Simulation summary

Crystal & Space group & Case & Functional & Result \\
\hline
CoAl3 & P4/mmm & Zn substituting for Co, 1 in 8 & r2SCAN+rVV10 & substitution energy 1.34 eV \\
NbTa$_2$N$_3$ & No. 190 & (10$\bar{1}$0) surface, 9.0 Å thin film & r²SCAN & work function 4.54 eV \\